PBEsol run on Ca2LaPt2PdGe3 (space group Amm2) (remark: doubtful: the result may have an error that comes from the set-up or the analysis) finished: Ge-site bond distance averaged over the first neighbor shell = 2.887 Å
HSE06 run on La3Al15Ge5O37 (space group Cc) finished: Ge-site bond distance averaged over the first neighbor shell = 1.889 Å